Simulation summary

Formula  Space group  Case  Functional  Remark  Result
NiPtAl2  P4/mmm, #123  using the RuPtAl2 cell parameters  optB88-vdW  without LO-TO splitting  highest Γ-point phonon frequency 298 cm^-1
HfTaNi4Si4  Cmmm, #65  at 5 gigapascals  HSE06  -  mean density of states in a window of roughly ±0.2 eV centred on E_F 0.333 states/eV per atom
ordered BaGa0.5Al0.5  R3m, #160  +3% equibiaxial strain in (0001)  PET-OMat-S (machine-learned potential)  -  frequency of the lowest Γ-point optical mode (negative values denote imaginary frequencies) 42.36 cm^-1
TiS  P63/mmc  +3% shear strain between [11-20] and [1-100]  r²SCAN  -  mean distance to the closest neighbouring atom 2.467 angstrom; minimum first-shell distance around S 2.467 angstrom; longest S–X distance (X = first-shell neighbor) 2.485 angstrom
Sn2AsI  R-3m, #166  using the Pb2AsI cell parameters  r²SCAN  -  mean distance to the closest neighbouring atom 3.105 angstrom; avg. NN distance at the Sn site (3 neighbors) 2.967 angstrom
Fe3CoNi  Cmcm, #63  -  LDA  -  mean density of states in a window of roughly ±0.4 eV centred on E_F 1.320 states/eV per atom; spin polarization P close to the Fermi level -25.21 %; highest spin moment of any atom 2.369 μB
Sc5AlN6  P2/m, #10  -  r²SCAN  doubtful  conduction-band effective mass 0.26 m_0
AgAuBr2Cl2  P-1, #2  -  rVV10  -  B_0 23 GPa